Y2MnC2 (C2/m, #12) / r2SCAN / mean atomic volume 16.4 Å³ per atom